## BaSr2Mg3O6 (space group C2)
r2SCAN+D3(BJ)-ATM+SOC results
mean electron mass: 0.43 m_e

## Mg2ScBiO6 (space group R3)
r2SCAN results
mean electron mass: 0.57 m_e

## Mo3SSe5 (space group Cm), under biaxial strain of -0.75% in the (001) plane
r2SCAN+D3(BJ) results
remark: doubtful
mean electron mass: 0.61 m_e

## BeZn3Se4 (space group P-43m)
GLLB-SC results
mean electron mass: 0.16 m_e

## Mg5HgS4Se2 (space group P3m1), under biaxial strain of -3% in the (11-20) plane
MGGAC results
mean electron mass: 0.32 m_e

## Zn3Al2Se6 (space group R3)
PBEsol results
mean electron mass: 0.14 m_e

## Bi3O4Br (space group P4/mmm)
LAK results
mean electron mass: 0.30 m_e

## CH3Br (space group P2_1/c), using the CH3Cl cell parameters
SOGGA11 results
mean electron mass: 2.02 m_e

## BeAs2 (space group C2/c), -1.6% biaxial strain in the (001) plane
r2SCAN results
remark: doubtful
mean electron mass: 0.40 m_e

## AgSbO2 (space group Pma2)
rev-vdW-DF2 results
mean electron mass: 0.34 m_e

## SrSiOSe2 (space group P212121)
HSE06 results
mean electron mass: 0.38 m_e

## RbKZnS (space group F-43m)
HSE06 results
remark: doubtful
mean electron mass: 0.50 m_e